Calculated properties

With r2SCAN meta-GGA, we obtain for LaScWO6 in P312, trigonal (on the lattice of LaAlWO6) a computed band gap of 3.70 eV.
With HSE06 hybrid DFT, we obtain for AgLaPt2Al2 in P-3m1, trigonal (on the lattice of MgLaPt2Al2) a computed band gap of 0.00 eV.